## PbGe₅ (Imm2)
r2SCAN results
volume: 25.6 A^3/atom